GFN1-xTB (tight binding) gives W2S3Se [Cm] a V/N of 17.3 Å³/atom.

PET-OMat-S (machine-learned potential) predicts that InAlN2 [P3m1] has a lowest zone-center optical phonon frequency (negative if imaginary) of 148.6 cm-1.

PBE predicts that HfZr [P-6m2] (at a pressure of 4.5 GPa) has a lowest zone-center optical phonon frequency (negative if imaginary) of 83.04 cm-1.

SevenNet-l3i5 (machine-learned potential) predicts that Zn2HfSnO6 [R3] (+4.5% shear strain between [0001] and [11-20]) has an elastic strain energy of 4.945 meV atom⁻¹ and a shear stress σs of 2.993 GPa.

PBE gives a free-standing 2D crystal of Bi2Te3 (+0.5% in-plane biaxial strain) a CBM depth below vacuum of 4.57 eV.

HSE06@PBE predicts that Cs3ZnCl5 [I4/mcm] has a calculated smallest direct gap of 5.858 eV.

PBE+D3(BJ) predicts that Sn2PtS5Se [P3m1] has a hole effective mass mh* harmonically averaged over directions of 1.096 m_e.

revPBE gives a free-standing 2D crystal of ZrNCl (-2.4% in-plane biaxial strain) a calculated smallest direct gap of 2.103 eV.

rev-vdW-DF2 predicts that SbB3N4 [P-6m2] has a V/N of 11.4 Å³/atom.

r2SCAN predicts that W5Mo2 [Fmmm] (under uniaxial strain of +2.4% in the [010] direction) has a lattice parameter a of 3.144 Å, a unit cell dimension b of 4.586 Å, a lattice parameter c of 31.07 Å, a ρ_calc of 16.47 g/cm^3, an avg. NN distance rNN of 2.717 Å and a shortest W–neighbor distance in the first coordination shell of 2.713 Å.

GFN1-xTB (tight binding) gives Ti3SiO8 [P2/m] (biaxial ε∥ = -1.2%, (001) plane) a conduction-band effective mass of 1.53 m_e.

PBE+D3(BJ) gives Bi3As3Te4Se2 [P3m1] (on the lattice of Bi3Sb3Te4Se2) an avg. NN distance rNN of 2.948 Å and a mean distance d_avg of the 6 nearest atoms from the As site of 2.962 Å.